First-principles data

AlGa5Te6 [Cm] by rVV10 (remark: doubtful: it relaxed to a cell whose proportions differ from the given one's by over 8%) -> polycrystalline shear modulus in the Voigt-Reuss-Hill approximation 14.85 GPa, Young's modulus (Voigt–Reuss–Hill average) 37.44 GPa, Γ-point frequency of the computational cell's topmost phonon branch 351.6 1/cm, energy of mixing ΔE_mix (reference states: GaTe and AlTe, both in space group R-3m) -3.964 meV/atom, Poisson's ratio νH in the Hill approximation 0.260
NbTaTi4P2 [Amm2] by MACE-MPA-0 (machine-learned potential) -> polycrystalline shear modulus in the Voigt-Reuss-Hill approximation 71.33 GPa, Young's modulus (Voigt–Reuss–Hill average) 188.8 GPa, Γ-point frequency of the computational cell's topmost phonon branch 324.5 1/cm, energy of mixing ΔE_mix (reference states: Ti2TaP and Ti2NbP, both in space group Cmcm) -2.014 meV/atom, Poisson's ratio νH in the Hill approximation 0.324, polycrystalline P-wave velocity 6.209 km/s
Ca3Ag6Sn5Si [Fmm2] by PET-MAD-S 1.6 (machine-learned potential) -> polycrystalline shear modulus in the Voigt-Reuss-Hill approximation 18.40 GPa, Young's modulus (Voigt–Reuss–Hill average) 50.02 GPa, Γ-point frequency of the computational cell's topmost phonon branch 320.4 1/cm, energy of mixing ΔE_mix (reference states: CaAg2Si2 and CaAg2Sn2, both in space group I4/mmm) 11.63 meV/atom, Poisson's ratio νH in the Hill approximation 0.359, polycrystalline P-wave velocity 3.589 km/s
Ag2HgSI2 [Cmc21] by PET-OMat-S (machine-learned potential) -> polycrystalline shear modulus in the Voigt-Reuss-Hill approximation 6.23 GPa, Young's modulus (Voigt–Reuss–Hill average) 16.95 GPa, Poisson's ratio νH in the Hill approximation 0.360, polycrystalline P-wave velocity 2.200 km/s, polycrystalline shear wave velocity 1.027 km/s, θD from elastic constants 107.4 K
Y4ScS4 [I4/m] by PET-MAD-S 1.6 (machine-learned potential) -> polycrystalline shear modulus in the Voigt-Reuss-Hill approximation 50.23 GPa, Young's modulus (Voigt–Reuss–Hill average) 123.8 GPa, stiffness matrix element C11 158.2 GPa, stiffness matrix element C12 45.11 GPa, stiffness matrix element C13 19.64 GPa, stiffness matrix element C33 210.2 GPa
MgCdSe2 [Cm] by r2SCAN meta-GGA -> polycrystalline shear modulus in the Voigt-Reuss-Hill approximation 16.50 GPa, Young's modulus (Voigt–Reuss–Hill average) 44.69 GPa, Poisson's ratio νH in the Hill approximation 0.354, polycrystalline P-wave velocity 4.050 km/s, polycrystalline shear wave velocity 1.926 km/s, θD from elastic constants 213.7 K
Ti6RuFe [I4/mmm] by PET-OMat-S (machine-learned potential) -> polycrystalline shear modulus in the Voigt-Reuss-Hill approximation 58.72 GPa, Young's modulus (Voigt–Reuss–Hill average) 153.6 GPa, stiffness matrix element C11 196.2 GPa, stiffness matrix element C12 123.5 GPa, stiffness matrix element C13 88.52 GPa, stiffness matrix element C33 207.5 GPa
GaV3O8 [Cm] by PET-OMat-S (machine-learned potential) -> polycrystalline shear modulus in the Voigt-Reuss-Hill approximation 57.76 GPa, Young's modulus (Voigt–Reuss–Hill average) 153.4 GPa, Poisson's ratio νH in the Hill approximation 0.328
Co3UScGe [P63mc] by SevenNet-0 (machine-learned potential) -> polycrystalline shear modulus in the Voigt-Reuss-Hill approximation 22.14 GPa, Young's modulus (Voigt–Reuss–Hill average) 63.22 GPa, Γ-point frequency of the computational cell's topmost phonon branch 286.2 1/cm, energy of mixing ΔE_mix (reference states: U2Co3Ge and Sc2Co3Ge, both in space group P63/mmc) 45.64 meV/atom, Poisson's ratio νH in the Hill approximation 0.428, polycrystalline P-wave velocity 4.166 km/s
Hg2SSe [I-42d] by Stillinger-Weber (force field) -> polycrystalline shear modulus in the Voigt-Reuss-Hill approximation 21.31 GPa, Young's modulus (Voigt–Reuss–Hill average) 57.10 GPa, stiffness matrix element C11 80.66 GPa, stiffness matrix element C12 48.63 GPa, stiffness matrix element C13 48.75 GPa, stiffness matrix element C33 80.75 GPa
In5GaSb6 [C2] by MACE-MPA-0 (machine-learned potential) -> polycrystalline shear modulus in the Voigt-Reuss-Hill approximation 18.80 GPa, Young's modulus (Voigt–Reuss–Hill average) 49.11 GPa, Poisson's ratio νH in the Hill approximation 0.306, empirically estimated Vickers hardness 2.838 GPa, polycrystalline P-wave velocity 3.518 km/s, polycrystalline shear wave velocity 1.859 km/s
Cu4Ag3 [R3] by PET-OMAD-S (machine-learned potential) -> polycrystalline shear modulus in the Voigt-Reuss-Hill approximation 33.22 GPa, Young's modulus (Voigt–Reuss–Hill average) 92.10 GPa, stiffness matrix element C11 197.5 GPa, stiffness matrix element C12 114.9 GPa, stiffness matrix element C13 93.43 GPa, stiffness matrix element C33 216.4 GPa
Na3MoO3F3 [R3] by DFT (PBEsol) -> polycrystalline shear modulus in the Voigt-Reuss-Hill approximation 24.19 GPa, Young's modulus (Voigt–Reuss–Hill average) 61.87 GPa, stiffness matrix element C11 86.76 GPa, stiffness matrix element C12 36.15 GPa, stiffness matrix element C13 29.00 GPa, stiffness matrix element C33 64.40 GPa
Ni15FeMn4 [P4/mmm] by MEAM (force field) -> polycrystalline shear modulus in the Voigt-Reuss-Hill approximation 75.14 GPa, Young's modulus (Voigt–Reuss–Hill average) 197.6 GPa, stiffness matrix element C11 245.3 GPa, stiffness matrix element C12 143.7 GPa, stiffness matrix element C13 143.1 GPa, stiffness matrix element C33 247.7 GPa
Zr2Co3Si4 [Cmce] by PET-OMat-S (machine-learned potential) (remark: doubtful: the cell is unstable against strain in DFT) -> polycrystalline shear modulus in the Voigt-Reuss-Hill approximation 93.75 GPa, Young's modulus (Voigt–Reuss–Hill average) 239.5 GPa, Poisson's ratio νH in the Hill approximation 0.277, polycrystalline P-wave velocity 6.875 km/s, polycrystalline shear wave velocity 3.817 km/s, θD from elastic constants 531.3 K
Na4Se3S [P3m1] by SevenNet-0 (machine-learned potential) -> polycrystalline shear modulus in the Voigt-Reuss-Hill approximation 8.39 GPa, Young's modulus (Voigt–Reuss–Hill average) 22.17 GPa, Γ-point frequency of the computational cell's topmost phonon branch 363.4 1/cm, energy of mixing ΔE_mix (reference states: NaSe and NaS, both in space group P63/mmc) 1.068 meV/atom, Poisson's ratio νH in the Hill approximation 0.321, polycrystalline P-wave velocity 3.276 km/s